Within PBEsol on HSE06 geometries, manganese replacing silicon in β-trisilicon tetranitride (charge +1, spin 1, about Cs symmetry, nucleus: N with 1 Mn at 1.74 Å and 2 Si at 1.78 Å, 1.74 Å from the atom with the most spin) is found to have an isotropic hyperfine parameter A_iso of ¹⁴N of -3.19 MHz, a ¹⁴N dipolar HFCC A_dip (A∥ = A_iso + 2A_dip) of 0.87 MHz, a C_Q(¹⁴N) of 0.66 MHz and a local spin population from Voronoi analysis of -0.035 electrons.